Computed values

CCSD(T) with measured sublimation enthalpies predicts that the reaction Cu(hfac)(vtms)(g) + 11/2 H2O2(g) → Cu(s) + vtms(g) + 5 CO2(g) + 3 H2O(g) + 6 HF(g) (hfac: hexafluoroacetylacetonate, vtms: vinyltrimethylsilane, SiC5H12) has a ΔH_298K for the reaction of -20.18 eV.
ωB97M(2) with measured sublimation enthalpies and rev-vdW-DF2's formation energy of the solid predicts that the reaction Co(CH2CHCH2)(CO)3(g) + 4 SiH3Cl(g) → CoSi2(s) + 2 SiCl2(g) + 3/2 C2H2(g) + 3 CO(g) + 7 H2(g) (remark: the same calculation in ωB97M-V missed its lab check) has a ΔH_298K for the reaction of 7.93 eV.
ωB97M-V with measured sublimation enthalpies gives the reaction Ni(EtCp)2(g) + 28 O3(g) → Ni(s) + 14 CO2(g) + 9 H2(g) + 28 O2(g) (remark: this method missed its lab check) a ΔH_298K for the reaction of -110.85 eV.
ωB97M-V with measured sublimation enthalpies gives the reaction Co(tmeda)Cl2(g) + H2O2(g) → Co(s) + tmeda(g) + O2(g) + 2 HCl(g) (tmeda: tetramethylethylenediamine) (remark: this method missed its lab check) a ΔH_298K for the reaction of 2.69 eV.
ωB97M(2) with measured sublimation enthalpies and rev-vdW-DF2's formation energy of the solid gives the reaction Ru(acac)3(g) + 2 AlH(CH3)2(g) → RuAl(s) + AlH2(acac)(g) + 2 CHCCCH(g) + 4 CO(g) + 7 H2(g) + 2 CH4(g) (acac: acetylacetonate) (remark: the same calculation in ωB97M-V missed its lab check) a ΔH_298K for the reaction of 8.46 eV.
CCSD(T) with measured sublimation enthalpies predicts that the reaction Pt(MeCp)(CH3)3(g) + 9 N2H4(g) → Pt(s) + 9 HCN(g) + 8 H2(g) + 9 NH3(g) has a ΔH_298K for the reaction of -3.10 eV.
CCSD(T) with measured sublimation enthalpies and rev-vdW-DF2's formation energy of the solid predicts that the reaction 10/3 Al(CH3CH(CH2)CH3)3(g) + RuCl4(g) → RuAl2(s) + 4/3 AlCl3(g) + 10 CH3C(CH2)CH3(g) + 5 H2(g) has a ΔH_298K for the reaction of -2.87 eV.
CCSD(T) with measured sublimation enthalpies and rev-vdW-DF2's formation energy of the solid predicts that the reaction 2 [Al(CH3)2Cl]2(g) + NiCl2(g) → NiAl(s) + 3 Al(CH3)Cl2(g) + 5 CH3(g) has a ΔH_298K for the reaction of 6.67 eV.
CCSD(T) with measured sublimation enthalpies and rev-vdW-DF2's formation energy of the solid predicts that the reaction Cu(hfac)(vtms)(g) + 11/6 [AlH(CH3)2]3(g) → CuAl2(s) + AlH2(hfac)(g) + 5/2 Al(CH3)3(g) + vtms(g) + 7/2 CH4(g) (hfac: hexafluoroacetylacetonate, vtms: vinyltrimethylsilane, SiC5H12) has a ΔH_298K for the reaction of -1.02 eV.
ωB97M(2) with measured sublimation enthalpies and rev-vdW-DF2's formation energy of the solid gives the reaction 2 Ni(EtCp)2(g) + 3/2 [AlCl3]2(g) + 5/2 H2(g) → Ni2Al3(s) + 4 cyclo[C(CHCH3)CHCHCHCH](g) + 9 HCl(g) (remark: the same calculation in ωB97M-V missed its lab check) a ΔH_298K for the reaction of 13.18 eV.
ωB97M-V with measured sublimation enthalpies gives the reaction Ru(PhEt)(chd)(g) + 37/3 O3(g) → Ru(s) + 14 CO2(g) + 9 H2O(g) (PhEt: ethylbenzene, chd: 1,3-cyclohexadiene) (remark: this method missed its lab check) a ΔH_298K for the reaction of -103.65 eV.
ωB97M(2) with measured sublimation enthalpies gives the reaction Ir(C2H4)2Cp(g) + 11/4 O3(g) → Ir(s) + 3/4 CpH(g) + 2 C2H4(g) + 5/4 CO2(g) + 11/4 O2(g) + 1/4 H2O(g) (remark: the same calculation in ωB97M-V missed its lab check) a ΔH_298K for the reaction of -10.18 eV.
ωB97M(2) with measured sublimation enthalpies and rev-vdW-DF2's formation energy of the solid gives the reaction Co(tmeda)Cl2(g) + 3 AlH(CH3)2(g) → CoAl(s) + 2 AlH(CH3)Cl(g) + 4 C2H4(g) + 2 HCN(g) + 11/2 H2(g) (tmeda: tetramethylethylenediamine) (remark: the same calculation in ωB97M-V missed its lab check) a ΔH_298K for the reaction of 3.88 eV.